{"formula": "Al₃CuNi₂", "sg": "Cmmm", "xc": "LDA", "atomic volume [Å3/atom]": 11.7}
{"formula": "AuLi₅O₂Te", "sg": "P4/mmm", "xc": "r2SCAN+D3(BJ)", "remark": "doubtful: it includes the strain energy of another functional's geometry", "ΔEf [eV atom⁻¹]": -1.42}
{"formula": "TaSiP₂", "sg": "Amm2", "xc": "rVV10", "electronic density of states near the Fermi level (within about 0.2 eV) [states/eV per atom]": 0.399, "⟨vF⟩ [10⁵ m/s]": 4.140}
{"formula": "Cs2AgCl7", "sg": "I4/mmm", "case": "+2.4% uniaxial strain along [001], other dimensions held", "xc": "r2SCAN", "remark": "without LO-TO splitting", "ω_max(Γ) [1/cm]": 354}